According to r2SCAN, with independent particles, Fe3AlC [R-3m] has an extinction coefficient κ of the film at a wavelength of 248 nm of 2.22 and a thin-film refractive index (n) at λ = 248 nm of 2.25.

According to r2SCAN+rVV10, with independent particles, PrAsSe [P4/nmm] has an extinction coefficient κ of the film at a wavelength of 248 nm of 1.97 and a thin-film refractive index (n) at λ = 248 nm of 2.84.

According to r2SCAN+rVV10 with the gap of HSE06, with independent particles, AgCuHgSiS4 [I-4] has an extinction coefficient κ of the film at a wavelength of 248 nm of 1.29 and a thin-film refractive index (n) at λ = 248 nm of 3.06.

At the r2SCAN, with independent particles level, Ni7Zn6Ge2 [Fd-3m] shows an extinction coefficient κ of the film at a wavelength of 248 nm of 2.32 and a thin-film refractive index (n) at λ = 248 nm of 1.98.

According to r2SCAN+rVV10, with independent particles, ThAsSe [P4/nmm] has an extinction coefficient κ of the film at a wavelength of 248 nm of 2.35 and a thin-film refractive index (n) at λ = 248 nm of 2.61.

According to r2SCAN+rVV10, with independent particles, Ba10Ge7O3 [P-6m2] has an extinction coefficient κ of the film at a wavelength of 248 nm of 1.78 and a thin-film refractive index (n) at λ = 248 nm of 1.88.

According to r2SCAN+U with the gap of HSE06, with independent particles, K2CrO3 [C2/c] has an extinction coefficient κ of the film at a wavelength of 248 nm of 0.11 and a thin-film refractive index (n) at λ = 248 nm of 2.06.

According to r2SCAN, with independent particles, BaInO3 [Pm-3m] has an extinction coefficient κ of the film at a wavelength of 248 nm of 0.16 and a thin-film refractive index (n) at λ = 248 nm of 1.93.

At the r2SCAN, with independent particles level, Sc3Co2ZnIn3 [P-6] shows an extinction coefficient κ of the film at a wavelength of 248 nm of 2.41 and a thin-film refractive index (n) at λ = 248 nm of 1.87.

According to r2SCAN with the gap of HSE06, with independent particles, ilmenite-type MgSnO3 has an extinction coefficient κ of the film at a wavelength of 248 nm of 0.12 and a thin-film refractive index (n) at λ = 248 nm of 2.15.

According to r2SCAN, with independent particles, TiV2N [P4/nmm] has an extinction coefficient κ of the film at a wavelength of 248 nm of 2.62 and a thin-film refractive index (n) at λ = 248 nm of 1.74.

At the r2SCAN, with independent particles level, YRhIn5 [P4/mmm] shows an extinction coefficient κ of the film at a wavelength of 248 nm of 2.42 and a thin-film refractive index (n) at λ = 248 nm of 1.33.